[DFT (r2SCAN)] LaNi2Zn3 (P6/mmm, hexagonal): crystal density = 7.76 g cm⁻³, energy above the convex hull of competing phases = 14 meV per atom, cohesive energy = 3.30 eV atom⁻¹, Fermi-level density of states = 0.67 per eV per atom